DFT results

We ran r2SCAN+rVV10 shifted to the HSE06 gap on LiPdCl4 (#2) and found that its direct absorption at 589 nm is 20 per μm.
We ran DFT (r2SCAN) on Cu2CdSiSe2S2 (#42) and found that its rms displacement along one axis at 0 K (Cu) is 0.054 Å, its rms displacement along one axis at 0 K (Cd) is 0.046 Å, its rms displacement along one axis at 0 K (Si) is 0.048 Å, its rms displacement along one axis at 0 K (Se) is 0.042 Å and its rms displacement along one axis at 0 K (S) is 0.051 Å.
When MoRh6Pt2 (#12) is calculated with DFT (r2SCAN), the field gradient Vzz (Pt) is -2.22 ×10²¹ V/m² and the field gradient's asymmetry (Pt) is 0.14.
When Cs4USe5 (#79) is calculated with r2SCAN+rVV10, the rms displacement at 298 K (Cs, c) is 0.183 Å, the rms displacement at 298 K (Cs, perpendicular to c) is 0.167 Å, the rms displacement at 298 K (U, c) is 0.173 Å, the rms displacement at 298 K (U, perpendicular to c) is 0.122 Å, the rms displacement at 298 K (Se, c) is 0.192 Å and the rms displacement at 298 K (Se, perpendicular to c) is 0.145 Å.
When CuMnGeS4 (#74) is calculated with r2SCAN with spin–orbit coupling, the orbital moments (spins along c, Mn) is 0.004 μB and the orbital moments (spins along a, Mn) is 0.003 μB.
We ran r2SCAN+rVV10 on a NiS (11-20)/MgGeAs2 (110) stack (remark: this method failed a lab check: work of separation) and found that its work of separation is 1.27 J/m².
When the 197Au nuclear gamma resonance (NGR) spectrum of AuTc(PO4)2 (#2) is calculated with DFT (r2SCAN), the quadrupole splitting (Au) is -2.54 mm/s, the field gradient Vzz (Au) is -22.7 ×10²¹ V/m² and the field gradient's asymmetry (Au) is 0.60.
When SiP2O7 (P63/m) is calculated with DFT (r2SCAN), the hole polaron mass is 9.9 m_e.